DFT results

* triclinic CrS2O8 (P1): r2SCAN+U C45 -0.6 GPa, C46 0.6 GPa, C56 1.7 GPa
* orthorhombic Ir3RuTi4 (Fmmm): r²SCAN C44 79.3 GPa, C55 75.4 GPa, C66 85.9 GPa
* rhombohedral RuCo3Sb12 (R-3): r²SCAN C15 -1.0 GPa
* orthorhombic InTi4 (Immm): r²SCAN C11 209 GPa, C12 102 GPa, C13 25.6 GPa, C22 122 GPa, C23 86.9 GPa, C33 204 GPa
* YSn2Ge (P4/mmm): r²SCAN C11 90.8 GPa, C12 60.7 GPa, C13 57.6 GPa, C33 77.5 GPa, C44 24.3 GPa, C66 43.1 GPa
* orthorhombic Zr2S (Pnnm): r²SCAN C11 237 GPa, C12 64.3 GPa, C13 99.1 GPa, C22 220 GPa, C23 112 GPa, C33 220 GPa
* tetragonal GaZnCu2S4 (I-42m): r²SCAN C11 107 GPa, C12 73.2 GPa, C13 70.7 GPa, C33 112 GPa, C44 46.5 GPa, C66 38.0 GPa
* Ag2Cu2TiS4 (I-42m): r²SCAN C11 102 GPa, C12 40.5 GPa, C13 50.2 GPa, C33 92.1 GPa, C44 15.9 GPa, C66 33.5 GPa